DFT results

* amorphous InGaZnO_x (In/Ga/Zn molar ratio 1/3/6), O atom (bonded to 2 Ga and 1 Zn; 3.04 Å from the defect) (the lower in coupling of 2 such) at an O vacancy (charge 0; the missing O was bonded to 1 Ga and 3 Zn; nearest metals Zn at 1.5 Å, Ga at 1.6 Å, Zn at 2.0 Å, Zn at 2.7 Å and Zn at 3.5 Å): r²SCAN (remark: such values missed their lab check; a learned potential made the glass) quadrupole coupling C_Q of ¹⁷O 5.45 MHz, field-gradient asymmetry η 0.23
* reactant complex of the gas-phase abstraction Pt(CH3)2(cod) + F → Pt(cyclo[CH2CH2CHCHCH2CHCHCH])(CH3)2 + HF, doublet; cod: 1,5-cyclooctadiene: ωB97X-D3(BJ) C-H distance (bond that the reaction breaks) 1.10 Å, C-H Mayer bond order (bond that the reaction breaks) 0.92, F-H distance (bond that the reaction forms) 2.37 Å, F-H Mayer bond order (bond that the reaction forms) 0.00